AlMe2Cl adsorbed on fluorinated bixbyite Y2O3(111), with 3.1 bridging F per nm², non-dissociative adsorption, θ = 0.52 nm⁻²
functional: r2SCAN+rVV10
shortest bond from adsorbate Cl to surface Y: 2.80 Å
shortest bond from adsorbate Al to surface O: 1.79 Å
largest change in Al-Cl bond length on adsorption: 0.201 Å
largest change in Al-C bond length on adsorption: 0.038 Å